Crystal & Space group & Case & Functional & Remark & Result \\
\hline
anatase (TiO$_2$) & - & Be$_{\mathrm{i}}$, at the energy minimum of the migration path & HSE06 & not checked against measurements & lowest principal value of the elastic dipole (positive if it expands the crystal) (charge +2, Fermi level at the valence band top) 3.9 eV; middle principal value of the elastic dipole (positive if it expands the crystal) (charge +2, Fermi level at the valence band top) 3.9 eV; highest principal value of the elastic dipole (positive if it expands the crystal) (charge +2, Fermi level at the valence band top) 6.8 eV \\
4H-SiC & - & nearest-neighbor Sc$_{\mathrm{Si}}$–O$_{\mathrm{C}}$ pair, lowest-energy configuration for each charge state & r²SCAN & not checked against measurements & lowest principal value of the elastic dipole (positive if it expands the crystal) (charge +1, Fermi level at the valence band top) 0.3 eV; middle principal value of the elastic dipole (positive if it expands the crystal) (charge +1, Fermi level at the valence band top) 10.0 eV; highest principal value of the elastic dipole (positive if it expands the crystal) (charge +1, Fermi level at the valence band top) 16.6 eV \\
β-Si3N4 & P63/m & B on Si's site next to Ti on Si's site, in its lowest form at each charge & r²SCAN & not checked against measurements & lowest principal value of the elastic dipole (positive if it expands the crystal) (charge -1, Fermi level at the valence band top) -4.9 eV; middle principal value of the elastic dipole (positive if it expands the crystal) (charge -1, Fermi level at the valence band top) 1.7 eV; highest principal value of the elastic dipole (positive if it expands the crystal) (charge -1, Fermi level at the valence band top) 3.1 eV \\
ZB GaAs & - & nearest-neighbor Li$_{\mathrm{i}}$–C$_{\mathrm{As}}$ pair, lowest-energy configuration for each charge state & r²SCAN & - & lowest principal value of the elastic dipole (positive if it expands the crystal) (charge 0) -9.2 eV; middle principal value of the elastic dipole (positive if it expands the crystal) (charge 0) -8.3 eV; highest principal value of the elastic dipole (positive if it expands the crystal) (charge 0) -8.3 eV \\
rutile SnO$_2$ & P4$_2$/mnm & Fe$_{\mathrm{Sn}}$, lowest-energy configuration for each charge state & r²SCAN & the supercell may bias an open shell's anisotropy; not checked against measurements & lowest principal value of the elastic dipole (positive if it expands the crystal) (charge -1, Fermi level at the valence band top) -4.8 eV; middle principal value of the elastic dipole (positive if it expands the crystal) (charge -1, Fermi level at the valence band top) -3.2 eV; highest principal value of the elastic dipole (positive if it expands the crystal) (charge -1, Fermi level at the valence band top) -1.0 eV \\
B4 ZnO & - & Re$_{\mathrm{Zn}}$, lowest-energy configuration for each charge state & HSE06 & not checked against measurements & lowest principal value of the elastic dipole (positive if it expands the crystal) (charge +3, Fermi level at the valence band top) 11.9 eV; middle principal value of the elastic dipole (positive if it expands the crystal) (charge +3, Fermi level at the valence band top) 18.9 eV; highest principal value of the elastic dipole (positive if it expands the crystal) (charge +3, Fermi level at the valence band top) 18.9 eV \\
wurtzite GaN & P63mc & Mn on Ga's site next to O on N's site, in its lowest form at each charge & DD-r2SCAN & not checked against measurements & lowest principal value of the elastic dipole (positive if it expands the crystal) (charge 0) 4.5 eV; middle principal value of the elastic dipole (positive if it expands the crystal) (charge 0) 5.2 eV; highest principal value of the elastic dipole (positive if it expands the crystal) (charge 0) 5.9 eV \\
MgO & Fm-3m & nearest-neighbor Sc$_{\mathrm{Mg}}$–F$_{\mathrm{O}}$ pair, lowest-energy configuration for each charge state & DD-r2SCAN & the supercell may bias an open shell's anisotropy; not checked against measurements & lowest principal value of the elastic dipole (positive if it expands the crystal) (charge +1, Fermi level at the valence band top) 8.1 eV; middle principal value of the elastic dipole (positive if it expands the crystal) (charge +1, Fermi level at the valence band top) 8.4 eV; highest principal value of the elastic dipole (positive if it expands the crystal) (charge +1, Fermi level at the valence band top) 10.9 eV \\
low quartz (SiO$_2$) & - & nearest-neighbor P$_{\mathrm{Si}}$–Ga$_{\mathrm{Si}}$ pair, lowest-energy configuration for each charge state & HSE06 & the supercell may bias an open shell's anisotropy; not checked against measurements & lowest principal value of the elastic dipole (positive if it expands the crystal) (charge +1, Fermi level at the valence band top) -6.2 eV; middle principal value of the elastic dipole (positive if it expands the crystal) (charge +1, Fermi level at the valence band top) 0.4 eV; highest principal value of the elastic dipole (positive if it expands the crystal) (charge +1, Fermi level at the valence band top) 5.1 eV \\
HfSiO$_4$ & I4$_1$/amd & Ni$_{\mathrm{Hf}}$, lowest-energy configuration for each charge state & r²SCAN & the supercell may bias an open shell's anisotropy; not checked against measurements & lowest principal value of the elastic dipole (positive if it expands the crystal) (charge -2, Fermi level at the valence band top) 1.3 eV; middle principal value of the elastic dipole (positive if it expands the crystal) (charge -2, Fermi level at the valence band top) 1.4 eV; highest principal value of the elastic dipole (positive if it expands the crystal) (charge -2, Fermi level at the valence band top) 10.3 eV \\
wurtzite AlN & - & nearest-neighbor V$_{\mathrm{N}}$–Be$_{\mathrm{Al}}$ pair, lowest-energy configuration for each charge state & HSE06 & not checked against measurements & lowest principal value of the elastic dipole (positive if it expands the crystal) (charge +2, Fermi level at the valence band top) -2.1 eV; middle principal value of the elastic dipole (positive if it expands the crystal) (charge +2, Fermi level at the valence band top) 1.2 eV; highest principal value of the elastic dipole (positive if it expands the crystal) (charge +2, Fermi level at the valence band top) 12.1 eV \\
alpha-Al2O3 & R-3c & Ca on Al's site next to Zr on Al's site, in its lowest form at each charge & HSE06 & the supercell may bias an open shell's anisotropy; not checked against measurements & lowest principal value of the elastic dipole (positive if it expands the crystal) (charge +1, Fermi level at the valence band top) 35.5 eV; middle principal value of the elastic dipole (positive if it expands the crystal) (charge +1, Fermi level at the valence band top) 36.4 eV; highest principal value of the elastic dipole (positive if it expands the crystal) (charge +1, Fermi level at the valence band top) 40.6 eV \\
hexagonal La$_2$O$_3$ & - & Br$_{\mathrm{i}}$, at the energy minimum of the migration path & r²SCAN & not checked against measurements & lowest principal value of the elastic dipole (positive if it expands the crystal) (charge +1, Fermi level at the valence band top) 22.5 eV; middle principal value of the elastic dipole (positive if it expands the crystal) (charge +1, Fermi level at the valence band top) 26.1 eV; highest principal value of the elastic dipole (positive if it expands the crystal) (charge +1, Fermi level at the valence band top) 31.3 eV \\
monoclinic ZrO$_2$ & - & nearest-neighbor Nb$_{\mathrm{Zr}}$–Ge$_{\mathrm{Zr}}$ pair, lowest-energy configuration for each charge state & DD-r2SCAN & not checked against measurements & lowest principal value of the elastic dipole (positive if it expands the crystal) (charge -1, Fermi level at the valence band top) 1.2 eV; middle principal value of the elastic dipole (positive if it expands the crystal) (charge -1, Fermi level at the valence band top) 6.8 eV; highest principal value of the elastic dipole (positive if it expands the crystal) (charge -1, Fermi level at the valence band top) 7.9 eV \\
zincblende GaP & F-43m & Nb$_{\mathrm{Ga}}$, lowest-energy configuration for each charge state & HSE06 & not checked against measurements & lowest principal value of the elastic dipole (positive if it expands the crystal) (charge +1, Fermi level at the valence band top) 4.0 eV; middle principal value of the elastic dipole (positive if it expands the crystal) (charge +1, Fermi level at the valence band top) 4.0 eV; highest principal value of the elastic dipole (positive if it expands the crystal) (charge +1, Fermi level at the valence band top) 5.9 eV \\
cubic InP & F-43m & nearest-neighbor H$_{\mathrm{i}}$–Sn$_{\mathrm{In}}$ pair, lowest-energy configuration for each charge state & HSE06 & - & lowest principal value of the elastic dipole (positive if it expands the crystal) (charge 0) 1.9 eV; middle principal value of the elastic dipole (positive if it expands the crystal) (charge 0) 1.9 eV; highest principal value of the elastic dipole (positive if it expands the crystal) (charge 0) 7.9 eV \\
wurtzite BeO & - & nearest-neighbor V$_{\mathrm{Be}}$–Zn$_{\mathrm{Be}}$ pair, at the energy minimum of the migration path & PBEsol & a rival form or path lies close; not checked against measurements & lowest principal value of the elastic dipole (positive if it expands the crystal) (charge -2, Fermi level at the valence band top) 7.3 eV; middle principal value of the elastic dipole (positive if it expands the crystal) (charge -2, Fermi level at the valence band top) 23.0 eV; highest principal value of the elastic dipole (positive if it expands the crystal) (charge -2, Fermi level at the valence band top) 23.7 eV \\
c-Si & - & nearest-neighbor O$_{\mathrm{i}}$–Se$_{\mathrm{Si}}$ pair, lowest-energy configuration for each charge state & DD-r2SCAN & - & lowest principal value of the elastic dipole (positive if it expands the crystal) (charge 0) 5.2 eV; middle principal value of the elastic dipole (positive if it expands the crystal) (charge 0) 6.6 eV; highest principal value of the elastic dipole (positive if it expands the crystal) (charge 0) 15.9 eV \\
Ag & Fm-3m & Mg on Ag's site next to a vacancy of Ag, in the lowest form on its migration path & RPBE & the same calculation in PBEsol missed its lab check & lowest principal value of the elastic dipole (positive if it expands the crystal) -2.3 eV; middle principal value of the elastic dipole (positive if it expands the crystal) -2.1 eV; highest principal value of the elastic dipole (positive if it expands the crystal) -2.1 eV \\
rhombohedral LaAlO$_3$ & - & nearest-neighbor N$_{\mathrm{O}}$–N$_{\mathrm{O}}$ pair, lowest-energy configuration for each charge state & DD-r2SCAN & rough, as the host's stress is far from linear; the supercell may bias an open shell's anisotropy; not checked against measurements & lowest principal value of the elastic dipole (positive if it expands the crystal) (charge +2, Fermi level at the valence band top) 4.0 eV; middle principal value of the elastic dipole (positive if it expands the crystal) (charge +2, Fermi level at the valence band top) 16.2 eV; highest principal value of the elastic dipole (positive if it expands the crystal) (charge +2, Fermi level at the valence band top) 18.6 eV \\
HfZrO$_4$ & Pc & nearest-neighbor Ta$_{\mathrm{Hf}}$–Al$_{\mathrm{Hf}}$ pair, ordered alloy, ground-state structure in each charge state & r²SCAN & the supercell may bias an open shell's anisotropy; not checked against measurements & lowest principal value of the elastic dipole (positive if it expands the crystal) (charge -1, Fermi level at the valence band top) -8.7 eV; middle principal value of the elastic dipole (positive if it expands the crystal) (charge -1, Fermi level at the valence band top) -7.1 eV; highest principal value of the elastic dipole (positive if it expands the crystal) (charge -1, Fermi level at the valence band top) 1.7 eV \\
rutile GeO$_2$ & - & nearest-neighbor N$_{\mathrm{O}}$–N$_{\mathrm{O}}$ pair, lowest-energy configuration for each charge state & r²SCAN & the supercell may bias an open shell's anisotropy; not checked against measurements & lowest principal value of the elastic dipole (positive if it expands the crystal) (charge -1, Fermi level at the valence band top) 4.7 eV; middle principal value of the elastic dipole (positive if it expands the crystal) (charge -1, Fermi level at the valence band top) 8.4 eV; highest principal value of the elastic dipole (positive if it expands the crystal) (charge -1, Fermi level at the valence band top) 9.3 eV \\
bixbyite Y$_2$O$_3$ & - & Ca$_{\mathrm{i}}$, at the energy minimum of the migration path & HSE06 & not checked against measurements & lowest principal value of the elastic dipole (positive if it expands the crystal) (charge +2, Fermi level at the valence band top) 9.3 eV; middle principal value of the elastic dipole (positive if it expands the crystal) (charge +2, Fermi level at the valence band top) 9.3 eV; highest principal value of the elastic dipole (positive if it expands the crystal) (charge +2, Fermi level at the valence band top) 11.4 eV \\
bixbyite In$_2$O$_3$ & Ia-3 & nearest-neighbor Zn$_{\mathrm{In}}$–N$_{\mathrm{O}}$ pair, lowest-energy configuration for each charge state & r²SCAN & not checked against measurements & lowest principal value of the elastic dipole (positive if it expands the crystal) (charge +4, Fermi level at the valence band top) 14.2 eV; middle principal value of the elastic dipole (positive if it expands the crystal) (charge +4, Fermi level at the valence band top) 17.4 eV; highest principal value of the elastic dipole (positive if it expands the crystal) (charge +4, Fermi level at the valence band top) 20.6 eV \\